DFT-r2SCAN gives Pd6AuSn2 (C2/m) an enthalpy of formation of -0.39 eV/atom.